According to ωB97X-D3(BJ), gaseous Zr(NH2)2 (name: diamidozirconium) (remark: a ground state's spin is unsure) has a zirconium–nitrogen distance (centre to ligand) of 2.014 angstrom and a bond angle ∠(N–Zr–N) of 125 degrees.
According to PBE0-D3(BJ), gaseous Zr(NMe2)(OiPr)3 has a d(Zr-N), centre to ligand of 2.043 angstrom, a d(Zr-O), centre to ligand of 1.939 angstrom, an IAO charge on the central Zr of 1.54 e and an atoms-in-molecules (AIM) charge of the central Zr atom of 2.57 e.